Simulation summary

Q: What does scalar-relativistic PBE0 give for an isolated neutral Mn–Br atom pair (lowest state found, impact parameter b = 0, vs. Ecm) (remark: not checked against measurements)?
A: The distance of closest approach (at 1000 eV) is 0.560 Å and the distance of closest approach (at 3000 eV) is 0.3898 Å.

Q: What does scalar-relativistic ωB97M-V give for an isolated neutral Cl–Rh atom pair (lowest state found, impact parameter b = 0, vs. Ecm) (remark: not checked against measurements)?
A: The distance of closest approach (at 1000 eV) is 0.557 Å and the distance of closest approach (at 3000 eV) is 0.3813 Å.